Calculated properties

We ran hybrid DFT (HSE06) on a Ge-for-Al substitution (Ge_Al) in V2Ir3Al (space group P4/mmm, No. 123) (1 out of 4) and found that its N(E) within ~0.4 eV of EF is 0.549 states/eV per atom. When a neutral Au vacancy in Pd3Au4Bi (space group I4/mmm) (32-atom cell) is calculated with SOGGA, the N(E) within ~0.4 eV of EF is 0.537 states/eV per atom. We ran DFT (r2SCAN) on L12 TiAl3 and found that its N(E) within ~0.4 eV of EF is 0.525 states/eV per atom. When a neutral Cu-on-Ga antisite (4-fold site) in Ca3Cu8Ga3 (space group P-1) (28-atom cell) is calculated with SCAN+rVV10, the N(E) within ~0.4 eV of EF is 0.386 states/eV per atom. We ran rev-vdW-DF2 on a Ba-for-Sr substitution (Ba_Sr) in ordered Sr0.125Ca0.875 (space group Fm-3m, No. 225) (1 out of 4) and found that its N(E) within ~0.4 eV of EF is 1.269 states/eV per atom. When Pt6AgIn (space group P4/mmm, No. 123) is calculated with DFT-PBEsol, the N(E) within ~0.4 eV of EF is 0.814 states/eV per atom. When a Pt-for-Pd substitution (Pt_Pd) (next to 6 Sn and 3 Y) in YPdSn (space group P31m, No. 157) (1 out of 9) is calculated with DFT-PBEsol, the N(E) within ~0.4 eV of EF is 0.395 states/eV per atom. When a Sb-for-Si substitution (Sb_Si) in Pd3Ni3GeSi2 (space group P31m, No. 157) (1 out of 6) is calculated with DFT-PBEsol, the N(E) within ~0.4 eV of EF is 0.251 states/eV per atom.